Computed values

monoclinic BaMg2F8 (space group C2/m, No. 12)
functional: r2SCAN meta-GGA
electron mass (along c): 3.6 m_e

Na3Ho3TeS8 (space group R-3m)
functional: r2SCAN meta-GGA
electron mass (in the ab plane): 0.39 m_e
electron mass (along c): 0.98 m_e

monoclinic Rb5InBr6 (space group C2/m, No. 12)
functional: r²SCAN+rVV10
electron mass (at 4° from a): 0.79 m_e
electron mass (along b): 0.83 m_e
electron mass (at 4° from the normal to the ab plane): 2.1 m_e

CsK2BP2 (space group C2/c)
functional: r²SCAN+rVV10
electron mass (along b): 0.45 m_e
electron mass (at 4° from the normal to the ab plane): 0.54 m_e
electron mass (at 4° from a): 0.81 m_e